formula; symmetry; theory; minimum distance between any two atoms [Å]
SbGaS2Te; Cc; DFT-PBEsol; 2.262
Hg1 K2 Se1 Te1; P21/m; DFT-HSE06; 2.515